dielectric-dependent PBE0 predicts that a-InTaO₄ on Si (remark: a learned potential made the glass; this method failed its lab check) has a calculated dielectric film band gap (E_g) of 4.715 eV.